DFT results

We ran r2SCAN+rVV10 on the reaction MoO2Cl2 → MoO2Cl* + Cl* on O-precovered W(110) (θ = 0.5 ML, threefold hollows, 2×1 structure) (surface cell area 1.13 nm²) (remark: this method missed its lab check on barriers; a lower path may exist; a structure isn't fully relaxed; other bonds change too) and found that its transition-state energy relative to the separated reactants is -2.26 eV.
When tricarbonyl(trimethylenemethane)ruthenium adsorbed on a full inhibitor layer of butylphosphonic acid (bound by BuPO3H2 + OH* → PC4H10O3* + H2O; 3.8 per nm²) on disordered RuO$_2$/Ru(0001) with 3.8 OH nm⁻², a stand-in for ruthenium's native oxide (surface cell area 1.57 nm²) is calculated with optB88-vdW//r2SCAN+rVV10 (remark: not checked against measurements; its electronic state is in doubt; one patch of a glass that a learned potential made), the molecular E$_{ads}$, negative for exothermic adsorption is -0.87 eV.
We ran r2SCAN+rVV10 on tricarbonyl(trimethylenemethane)ruthenium adsorbed on a full inhibitor layer of dichlorodimethylsilane (bound by SiMe2Cl2 → SiC2H6Cl* + Cl*; 1.7 per nm²) on TiN(100) (clean surface) (surface cell area 1.78 nm²) (remark: its electronic state is in doubt) and found that its d$_{min}$(O_molecule–Ti_surface) is 2.26 Å, its height of the precursor's Ru relative to the undisturbed layer's topmost non-H atom is 2.0 Å and its net molecular charge in the adsorbed state (Bader partitioning) is -0.04 e.
When the reaction Al(iBu)3 → Al(iBu)2* + iBu* (Al(iBu)3 = triisobutylaluminium) at a full inhibitor layer of aniline (bound by aniline → C6H6N* + ½ H2; 5.4 per nm²), less one molecule per cell, on clean (111) facet of Cu (A = 1.48 nm², P = 10 Pa) is calculated with transition-state theory on r2SCAN+rVV10 (remark: not checked against measurements; a surface atom is drawn up, over an unknown barrier; from a constrained structure, not a true saddle; the final products' energy is unknown; with estimated vibrations), the log10 of the site-normalised net rate (s⁻¹) at 150 °C, parallel reactions not considered is -24.6, the log10 of the site-normalised net rate (s⁻¹) at 250 °C, parallel reactions not considered is -20.3 and the log10 of the site-normalised net rate (s⁻¹) at 350 °C, parallel reactions not considered is -17.4.
When the reaction HfI4 → HfI4* (between the inhibitors) at a full inhibitor layer of 3-hexyne (bound by hexyne → C6H9* + ½ H2; 3.2 per nm²), less one molecule per cell, on clean (0001) facet of Ru (A = 1.57 nm², P = 10 Pa) is calculated with transition-state theory on r2SCAN+rVV10 (remark: not checked against measurements; from a constrained structure, not a true saddle; the inhibitors move aside, over an unknown barrier; the top may be a constrained point on the way into the layer; with estimated vibrations), the log10 of the site-normalised net rate (s⁻¹) at 150 °C, parallel reactions not considered is 0.4, the log10 of the site-normalised net rate (s⁻¹) at 250 °C, parallel reactions not considered is 0.0 and the log10 of the site-normalised net rate (s⁻¹) at 350 °C, parallel reactions not considered is -0.2.
We ran transition-state theory on HSE06-D3(BJ)//r2SCAN+rVV10 on tetrakis(dimethylamido)hafnium adsorbed on a full inhibitor layer of phenylphosphonic acid (bound by PhPO3H2 + OH* → PC6H5O3* + H* + H2O; 3.3 per nm²) on a-HfO$_2$ slab with 6.7 surface OH per nm² (A = 1.19 nm², P = 10 Pa) (remark: not checked against measurements; one patch of a glass that a learned potential made; with estimated vibrations) and found that its log10 of the equilibrium fractional coverage by the intact molecule at 250 °C, ignoring reactions is -5.9.
We ran transition-state theory on r2SCAN+rVV10 on the reaction O-H* + Hf(NMe2)4 → O-Hf(NMe2)3* + HNMe2 (Hf(NMe2)4 = tetrakis(dimethylamido)hafnium) at a full inhibitor layer of 3-hexyne (bound by hexyne + H* → C6H11*; 2.8 per nm²), less one molecule per cell, on wurtzite-type CoO(0001) surface with a bridging OH coverage of 5.7 nm⁻² (model of the native oxide of Co) (A = 1.40 nm², P = 10 Pa) (remark: not checked against measurements; from a constrained structure, not a true saddle; the separated products may be too high; the top may be a constrained point on the way into the layer; with estimated vibrations) and found that its log10 of the site-normalised net rate (s⁻¹) at 150 °C, parallel reactions not considered is 0.5, its log10 of the site-normalised net rate (s⁻¹) at 250 °C, parallel reactions not considered is -0.2 and its log10 of the site-normalised net rate (s⁻¹) at 350 °C, parallel reactions not considered is -0.7.
We ran transition-state theory on optB88-vdW//r2SCAN+rVV10 on the reaction MoO2Cl2 → MoOCl2* + O* at a full inhibitor layer of aniline (bound by aniline → C6H6N* + ½ H2; 3.9 per nm²) on distorted bare cubic TaN(100) surface (A = 1.54 nm², P = 10 Pa) (remark: not checked against measurements; from a constrained structure, not a true saddle; its electronic state is in doubt; other bonds change too; the adsorbed precursor is ionized, so this holds only at about one per cell; the ideal slab's distortion is peculiar to this cell; with estimated vibrations) and found that its log10 of the site-normalised net rate (s⁻¹) at 250 °C, parallel reactions not considered is 4.1, its log10 of the site-normalised net rate (s⁻¹) at 400 °C, parallel reactions not considered is 3.3 and its log10 of the site-normalised net rate (s⁻¹) at 550 °C, parallel reactions not considered is 2.3.
When the reaction N-H* + Hf(MeCp)2Me(OMe) → N-Hf(MeCp)2(OMe)* + CH4 (Hf(MeCp)2Me(OMe) = methoxo(methyl)bis(methylcyclopentadienyl)hafnium) on NH$_2$- and H-passivated Si(100)-(2×1) with one of each on every dimer and the NH$_2$ groups lined up on a single side of the row (A = 1.18 nm², P = 10 Pa) is calculated with transition-state theory on optB88-vdW//r2SCAN+rVV10 (remark: r2SCAN+rVV10 missed its lab check on sticking probabilities; crowded by its periodic images), the Arrhenius activation energy of the reaction from the adsorbed state at 250 °C is 1.03 eV and the lg(k/s⁻¹) for the reaction starting from the adsorbed state, 250 °C is 1.6.
We ran rev-vdW-DF2//r2SCAN+rVV10 on the reaction MoCl5 → MoCl4* + Cl* at a full inhibitor layer of aniline (bound by aniline → C6H6N* + ½ H2; 3.9 per nm²), less one molecule per cell, on Mo(110), with half a layer of O in threefold hollows (2×1) (1.82 nm² cell) (remark: not checked against measurements) and found that its energy change of reaction from isolated reactants to adsorbed products is -1.54 eV.
When the reaction WCl4* + H2 → WHCl3* + HCl on amorphous SiO$_2$ with 4.1 OH per nm², carrying the product of O-H* + WCl$_5$ → O-WCl$_4$* + HCl (A = 1.45 nm², P = 10 Pa) is calculated with transition-state theory on HSE06-D3(BJ)//r2SCAN+rVV10 (remark: not checked against measurements; one patch of a glass that a learned potential made; the precursor's own reaction is doubtful; the slab has a lower form), the k$_B$ T² d ln k$_{des}$/dT for the gaseous product at 250 °C is 0.36 eV and the base-10 logarithm of the product desorption rate constant in s⁻¹ at 250 °C is 11.8.
We ran transition-state theory on r2SCAN+rVV10 on tetrakis(ethylmethylamido)hafnium adsorbed on NiSi(010) without adsorbates, in the Pnma convention that takes b as the shortest axis (surface cell area 2.26 nm²) (remark: not checked against measurements; the slab has a lower form) and found that its Arrhenius desorption activation energy of the intact molecule at 250 °C is 3.05 eV, its log10 of the pre-exponential factor for molecular desorption in s⁻¹ at 250 °C is 25.1, its log10 of the molecular desorption rate constant in s⁻¹ at 150 °C is -11.2, its log10 of the molecular desorption rate constant in s⁻¹ at 250 °C is -4.2, its log10 of the molecular desorption rate constant in s⁻¹ at 350 °C is 0.5 and its log10 of the molecular desorption rate constant in s⁻¹ at 450 °C is 3.8.